harmonic transition-state theory on RPBE//rev-vdW-DF2 run on loss of the acetylacetonate ligand from Rh(acac)(CO)2* to give Rh(CO)2* + acac* on Rh(111) bearing 11.4 preadsorbed Al per nm², 1.57 nm² cell, acac: acetylacetonate (remark: the layer has a lower arrangement that the search missed; the barrier may be far too high, as the path may not begin at the reactant's lowest pose; the surface itself rearranges; the layer rearranges into a higher form than its reference, and a lower one may exist; the search may have missed a lower arrangement of the layer; may be too fast, as any rise to the separated fragments isn't counted) finished: log10 of the reaction probability per gas-surface collision at 300 °C = 0.0
harmonic transition-state theory on RPBE//rev-vdW-DF2 run on the reaction Ru(CO)5* → Ru(CO)4* + CO* on Ru(0001) precovered with 7.5 NH per nm², 1.59 nm² cell (remark: the layer has a lower arrangement that the search missed; any barrier to entering the layer is left out; may be too fast, as any rise to the separated fragments isn't counted) finished: log10 γ (reaction probability per gas-phase collision with the surface, no blocking by the layer, 300 °C) = 0.0